Computed values

HSE06 hybrid DFT gives F2Fe2Li3O8P2 (P-1, No. 2) a theoretical VBM–CBM gap of 1.26 eV.

HSE06 hybrid DFT predicts that Cs2SBr6 (Fm-3m) has a theoretical VBM–CBM gap of 2.17 eV.

HSE06 hybrid DFT gives Na3CmO4 (Fmmm, No. 69) a theoretical VBM–CBM gap of 0.19 eV.

r2SCAN meta-GGA predicts that Au3Ba2Ge4In (P-4m2, No. 115) has a theoretical VBM–CBM gap of 0.00 eV.

HSE06 hybrid DFT predicts that AuCuP2Rb4 (C2/m, No. 12) has a theoretical VBM–CBM gap of 1.65 eV.

r²SCAN+U predicts that FeP4O12 (P-1) has a theoretical VBM–CBM gap of 1.11 eV.

r2SCAN meta-GGA predicts that GaNbRu (P-62m, No. 189) has a theoretical VBM–CBM gap of 0.00 eV.

r²SCAN+rVV10 gives C20H15NO (P-1, No. 2) a theoretical VBM–CBM gap of 2.24 eV.

r²SCAN+rVV10 predicts that BeH3P (C2, No. 5) has a theoretical VBM–CBM gap of 3.35 eV.

HSE06 hybrid DFT predicts that C2Cr2Li3O14P2 (P1, No. 1) has a theoretical VBM–CBM gap of 0.90 eV.

HSE06 hybrid DFT gives C12H8Br2O2S (C2/c) a theoretical VBM–CBM gap of 4.32 eV.

HSE06 hybrid DFT gives Ba3CeMgS6 (R-3c, No. 167) a theoretical VBM–CBM gap of 2.21 eV.

r²SCAN+U+rVV10 gives Cl6CsPuV (P312, No. 149) a theoretical VBM–CBM gap of 1.09 eV.

r²SCAN+U+rVV10 gives Cl9Mn2SnTl3 (P-3m1, No. 164) a theoretical VBM–CBM gap of 2.94 eV.

HSE06 hybrid DFT gives MnO6PoRa (P312, No. 149) a theoretical VBM–CBM gap of 2.92 eV.

r2SCAN meta-GGA gives BaPdO3 (C2/m) a theoretical VBM–CBM gap of 1.83 eV.